Computed values

Br2InTl (space group Pmmn)
functional: DD-RSH-CAM with spin-orbit coupling
calculated band gap E_g: 2.36 eV

Ac2NiMnO6 (space group Fm-3m)
functional: r2SCAN+U
ΔH_f: -2.84 eV/atom

Pb(OH)4 (space group Pc)
functional: r2SCAN+rVV10
net magnetization: 0.00 μ_B/atom

BaFeO10Si4 (space group P4/ncc)
functional: r2SCAN+U
remark: the magnetic order is undecided
maximum local moment m_max: 3.45 μB
saturation magnetization: 0.20 T